Simulation summary

Within r2SCAN+rVV10, polar o-ZrO2 with 6.25% of the cations replaced by Sc and 1.56% of the O sites left vacant as compensation (on a (111) polar-phase template at +2% epitaxial strain, in its own energetically favored orientation, one Zr30Sc2O63 quasirandom configuration) (remark: not checked against measurements) is found to have a shortest edge of the pseudocubic cell of 5.096 Å, a middle edge of the pseudocubic cell of 5.130 Å and a longest edge of the pseudocubic cell of 5.303 Å.

Sr-doped m-Hf0.5Zr0.5O2 (P21/c), 9.38 cat% Sr, with 4.69% compensating O vacancies (no applied stress, one SQS realization with cell contents Zr15Hf14Sr3O61) was studied in GGA-PBEsol (remark: not checked against measurements), where its shortest edge of the pseudocubic cell equals 5.157 Å, its middle edge of the pseudocubic cell equals 5.206 Å and its longest edge of the pseudocubic cell equals 5.308 Å.

Within HSE06 hybrid DFT, monoclinic P21/c ZrO2 doped with 18.8% Ge on the cation sites (no applied stress, one SQS realization with cell contents Zr26Ge6O64) (remark: not checked against measurements; the monoclinic phase is strongly distorted) is found to have a shortest edge of the pseudocubic cell of 5.069 Å, a middle edge of the pseudocubic cell of 5.086 Å and a longest edge of the pseudocubic cell of 5.383 Å.

Tm-doped tetragonal (P42/nmc) HfO2 with Tm on 12.5% of cation sites and compensating vacancies on 3.12% of O sites (no applied stress, one SQS realization with cell contents Hf28Tm4O62) was studied in r2SCAN meta-GGA (remark: not checked against measurements; the tetragonal cell is distorted, and is tetragonal only on average; nearer to cubic than to tetragonal), where its shortest edge of the pseudocubic cell equals 5.118 Å, its middle edge of the pseudocubic cell equals 5.120 Å and its longest edge of the pseudocubic cell equals 5.126 Å.

Within r2SCAN meta-GGA, antipolar orthorhombic (Pbca) ZrO2 doped with 18.8 cat.% La, charge-compensated by oxygen vacancies on 4.69% of the O sites (no applied stress, one SQS realization with cell contents Zr26La6O61) (remark: not checked against measurements) is found to have a shortest edge of the pseudocubic cell of 5.186 Å, a middle edge of the pseudocubic cell of 5.216 Å and a longest edge of the pseudocubic cell of 5.321 Å.

the antipolar Pbca phase of ZrO2 with 6.25% Si substitution on the cation sublattice (on a (001) polar-phase template at +1% epitaxial strain, in its own energetically favored orientation, one Zr30Si2O64 quasirandom configuration) was studied in r2SCAN+rVV10 (remark: not checked against measurements), where its shortest edge of the pseudocubic cell equals 4.961 Å, its middle edge of the pseudocubic cell equals 5.099 Å and its longest edge of the pseudocubic cell equals 5.359 Å.

Within DFT-LDA, gallium and niobium co-doped ZrO2, antipolar orthorhombic phase (Pbca), at 6.25% and 6.25% of cation sites, respectively (no applied stress, one SQS realization with cell contents Zr28Ga2Nb2O64) (remark: not checked against measurements) is found to have a shortest edge of the pseudocubic cell of 4.960 Å, a middle edge of the pseudocubic cell of 5.010 Å and a longest edge of the pseudocubic cell of 5.184 Å.

antipolar orthorhombic (Pbca) HfO2 with uncompensated vacancies on 1.56% of the O sites (clamped to the polar phase's (001) plane at +2% biaxial strain, in its own lowest orientation, Hf32O63 cell) was studied in r2SCAN+rVV10 (remark: not checked against measurements), where its shortest edge of the pseudocubic cell equals 4.911 Å, its middle edge of the pseudocubic cell equals 5.117 Å and its longest edge of the pseudocubic cell equals 5.334 Å.

the antipolar Pbca phase of Hf0.5Zr0.5O2 with 6.25% Ce substitution on the cation sublattice (on a (111) polar-phase template at 0% epitaxial strain, in its own energetically favored orientation, one Hf15Zr15Ce2O64 quasirandom configuration) was studied in r2SCAN+rVV10 (remark: not checked against measurements), where its shortest edge of the pseudocubic cell equals 5.054 Å, its middle edge of the pseudocubic cell equals 5.090 Å and its longest edge of the pseudocubic cell equals 5.259 Å.

O-deficient, N-doped monoclinic HfO2 (P21/c), 3.12% of anion sites holding N and 1.56% of O sites empty for charge neutrality (sharing the in-plane lattice of the polar phase's (001) film at +2% biaxial strain, in the orientation where its own energy is lowest, Hf32O61N2 computational cell) was studied in GGA-PBEsol (remark: not checked against measurements), where its shortest edge of the pseudocubic cell equals 5.120 Å, its middle edge of the pseudocubic cell equals 5.121 Å and its longest edge of the pseudocubic cell equals 5.329 Å.

Within HSE06 hybrid DFT, monoclinic (P21/c) Hf0.5Zr0.5O2 with uncompensated vacancies on 1.56% of the O sites (stress-free, one quasi-random Hf16Zr16O63 cell) (remark: not checked against measurements) is found to have a shortest edge of the pseudocubic cell of 5.138 Å, a middle edge of the pseudocubic cell of 5.187 Å and a longest edge of the pseudocubic cell of 5.307 Å.

Within GGA-PBEsol, non-polar orthorhombic (Pbcn) HfO2 with Ce on 12.5% of the cation sites, with the dopants filling adjacent cation planes in turn, normal to the polar phase's b axis (stress-free, Hf28Ce4O64 cell) is found to have a shortest edge of the pseudocubic cell of 4.990 Å, a middle edge of the pseudocubic cell of 5.224 Å and a longest edge of the pseudocubic cell of 5.673 Å.

tetragonal P42/nmc ZrO2 (+3% biaxial strain relative to the polar phase's (011) plane, lowest-energy orientation for this phase) was studied in r2SCAN+rVV10 (remark: not checked against measurements; the tetragonal cell is distorted, and is tetragonal only on average), where its shortest edge of the pseudocubic cell equals 5.083 Å, its middle edge of the pseudocubic cell equals 5.083 Å and its longest edge of the pseudocubic cell equals 5.429 Å.

Within DFT-LDA, antipolar orthorhombic Pbca Hf0.25Zr0.75O2 with 6.25% uncompensated O vacancies on the O sites (no applied stress, one SQS realization with cell contents Zr24Hf8O60) (remark: not checked against measurements) is found to have a shortest edge of the pseudocubic cell of 4.972 Å, a middle edge of the pseudocubic cell of 4.981 Å and a longest edge of the pseudocubic cell of 5.204 Å.

lanthanum and tantalum co-doped ZrO2, antipolar orthorhombic phase (Pbca), at 12.5% and 12.5% of cation sites, respectively (no applied stress, one SQS realization with cell contents Zr24La4Ta4O64) was studied in r2SCAN+rVV10 (remark: not checked against measurements), where its shortest edge of the pseudocubic cell equals 5.097 Å, its middle edge of the pseudocubic cell equals 5.144 Å and its longest edge of the pseudocubic cell equals 5.292 Å.

Ce-doped Pbcn HfO2 (6.25 cat.% Ce) (on a (001) polar-phase template at 0% epitaxial strain, in its own energetically favored orientation, one Hf30Ce2O64 quasirandom configuration) was studied in r2SCAN meta-GGA (remark: not checked against measurements), where its shortest edge of the pseudocubic cell equals 5.058 Å, its middle edge of the pseudocubic cell equals 5.268 Å and its longest edge of the pseudocubic cell equals 5.642 Å.

(Y,Gd):Hf0.5Zr0.5O2, tetragonal P42/nmc, 3.12% Y plus 3.12% Gd cation-site substitution with compensating vacancies on 1.56% of O sites (no applied stress, one SQS realization with cell contents Hf15Zr15YGdO63) was studied in HSE06 hybrid DFT (remark: not checked against measurements), where its shortest edge of the pseudocubic cell equals 5.086 Å, its middle edge of the pseudocubic cell equals 5.094 Å and its longest edge of the pseudocubic cell equals 5.177 Å.

Within DFT-LDA, Ba-doped m-HfO2 (P21/c), 3.12 cat% Ba, with 1.56% compensating O vacancies (on a (111) polar-phase template at 0% epitaxial strain, in its own energetically favored orientation, one Hf31BaO63 quasirandom configuration) (remark: not checked against measurements; the monoclinic phase is strongly distorted) is found to have a shortest edge of the pseudocubic cell of 5.037 Å, a middle edge of the pseudocubic cell of 5.117 Å and a longest edge of the pseudocubic cell of 5.349 Å.

Within r2SCAN meta-GGA, antipolar orthorhombic (Pbca) Hf0.5Zr0.5O2 with Gd on 6.25% of the cation sites and compensating vacancies on 1.56% of the O sites (stress-free, one quasi-random Hf15Zr15Gd2O63 cell) (remark: not checked against measurements) is found to have a shortest edge of the pseudocubic cell of 5.046 Å, a middle edge of the pseudocubic cell of 5.112 Å and a longest edge of the pseudocubic cell of 5.268 Å.

Er-doped tetragonal (P42/nmc) Hf0.5Zr0.5O2 with Er on 6.25% of cation sites and compensating vacancies on 1.56% of O sites (no applied stress, one SQS realization with cell contents Hf15Zr15Er2O63) was studied in GGA-PBEsol (remark: not checked against measurements), where its shortest edge of the pseudocubic cell equals 5.071 Å, its middle edge of the pseudocubic cell equals 5.079 Å and its longest edge of the pseudocubic cell equals 5.152 Å.

O-deficient Y-doped monoclinic Hf0.5Zr0.5O2 (P21/c), 6.25% of cations replaced by Y, 1.56% of O sites vacant to balance the dopant and 3.12% more vacant and uncompensated (no applied stress, one SQS realization with cell contents Hf15Zr15Y2O61) was studied in HSE06 hybrid DFT (remark: not checked against measurements; only r2SCAN+rVV10 found the lowest electronic state), where its shortest edge of the pseudocubic cell equals 5.163 Å, its middle edge of the pseudocubic cell equals 5.191 Å and its longest edge of the pseudocubic cell equals 5.325 Å.

Within r2SCAN meta-GGA, antipolar orthorhombic (Pbca) HfO2 doped with 6.25 cat.% Al, charge-compensated by oxygen vacancies on 1.56% of the O sites (on a (001) polar-phase template at 0% epitaxial strain, in its own energetically favored orientation, one Hf30Al2O63 quasirandom configuration) (remark: not checked against measurements) is found to have a shortest edge of the pseudocubic cell of 4.988 Å, a middle edge of the pseudocubic cell of 5.010 Å and a longest edge of the pseudocubic cell of 5.244 Å.

(Al,Si):Hf0.5Zr0.5O2, tetragonal P42/nmc, 6.25% Al plus 3.12% Si cation-site substitution with compensating vacancies on 1.56% of O sites (no applied stress, one SQS realization with cell contents Zr15Hf14Al2SiO63) was studied in GGA-PBEsol (remark: not checked against measurements; the tetragonal cell is distorted, and is tetragonal only on average), where its shortest edge of the pseudocubic cell equals 5.035 Å, its middle edge of the pseudocubic cell equals 5.058 Å and its longest edge of the pseudocubic cell equals 5.185 Å.

Within r2SCAN+rVV10, monoclinic (P21/c) ZrO2 with La on 6.25% of the cation sites and Nb on 6.25% of the cation sites (clamped to the polar phase's (001) plane at +2% biaxial strain, in its own lowest orientation, one quasi-random Zr28La2Nb2O64 cell) (remark: not checked against measurements) is found to have a shortest edge of the pseudocubic cell of 5.179 Å, a middle edge of the pseudocubic cell of 5.199 Å and a longest edge of the pseudocubic cell of 5.399 Å.

Y-doped tetragonal (P42/nmc) HfO2 with Y on 6.25% of cation sites and compensating vacancies on 1.56% of O sites (on a (001) polar-phase template at -3% epitaxial strain, in its own energetically favored orientation, one Hf30Y2O63 quasirandom configuration) was studied in r2SCAN+rVV10 (remark: not checked against measurements), where its shortest edge of the pseudocubic cell equals 4.883 Å, its middle edge of the pseudocubic cell equals 5.087 Å and its longest edge of the pseudocubic cell equals 5.205 Å.

Pbcn-phase HfO2 (-3% biaxial strain relative to the polar phase's (001) plane, lowest-energy orientation for this phase) was studied in r2SCAN+rVV10 (remark: not checked against measurements), where its shortest edge of the pseudocubic cell equals 4.868 Å, its middle edge of the pseudocubic cell equals 5.074 Å and its longest edge of the pseudocubic cell equals 5.793 Å.

Within r2SCAN meta-GGA, Yb:HfO2 in the non-polar Pbcn phase, with Yb on 6.25% of cation sites and compensating V_O on 1.56% of O sites (no applied stress, one SQS realization with cell contents Hf30Yb2O63) (remark: not checked against measurements) is found to have a shortest edge of the pseudocubic cell of 4.939 Å, a middle edge of the pseudocubic cell of 5.229 Å and a longest edge of the pseudocubic cell of 5.709 Å.

Cr-doped tetragonal (P42/nmc) HfO2 with Cr on 12.5% of cation sites and compensating vacancies on 3.12% of O sites (no applied stress, one SQS realization with cell contents Hf28Cr4O62) was studied in r2SCAN+rVV10 (remark: not checked against measurements; the tetragonal cell is distorted, and is tetragonal only on average), where its shortest edge of the pseudocubic cell equals 5.026 Å, its middle edge of the pseudocubic cell equals 5.063 Å and its longest edge of the pseudocubic cell equals 5.109 Å.

Within GGA-PBEsol, non-polar orthorhombic (Pbcn) HfO2 with Al on 12.5% of the cation sites and compensating vacancies on 3.12% of the O sites, with the dopants filling adjacent cation planes in turn, normal to the polar phase's a axis (stress-free, Hf28Al4O62 cell) (remark: not checked against measurements) is found to have a shortest edge of the pseudocubic cell of 4.883 Å, a middle edge of the pseudocubic cell of 5.147 Å and a longest edge of the pseudocubic cell of 5.601 Å.

polar orthorhombic (Pca21) ZrO2 with Y on 6.25% of the cation sites and compensating vacancies on 1.56% of the O sites (clamped to the polar phase's (001) plane at -2% biaxial strain, in its own lowest orientation, one quasi-random Zr30Y2O63 cell) was studied in r2SCAN+rVV10 (remark: not checked against measurements), where its shortest edge of the pseudocubic cell equals 4.975 Å, its middle edge of the pseudocubic cell equals 5.175 Å and its longest edge of the pseudocubic cell equals 5.304 Å.

Within r2SCAN+rVV10, monoclinic P21/c Hf0.5Zr0.5O2 doped with 25% Ti on the cation sites (no applied stress, one SQS realization with cell contents Hf12Zr12Ti8O64) (remark: not checked against measurements) is found to have a shortest edge of the pseudocubic cell of 5.034 Å, a middle edge of the pseudocubic cell of 5.127 Å and a longest edge of the pseudocubic cell of 5.241 Å.

tetragonal (P42/nmc) ZrO2 with Lu on 6.25% of the cation sites and Ta on 6.25% of the cation sites (stress-free, one quasi-random Zr28Lu2Ta2O64 cell) was studied in HSE06 hybrid DFT (remark: not checked against measurements), where its shortest edge of the pseudocubic cell equals 5.080 Å, its middle edge of the pseudocubic cell equals 5.086 Å and its longest edge of the pseudocubic cell equals 5.213 Å.